Calculated properties

Formula & Symmetry & Theory & Remark & Formation energy referenced to the P21/m phases of Sr$_{2}$GaTe$_{4}$ and Sr$_{2}$AlTe$_{4}$ [meV atom⁻¹] \\
\hline
Sr4AlGaTe8 & Pm & HSE & doubtful: it includes the strain energy of another functional's geometry & 0.041 \\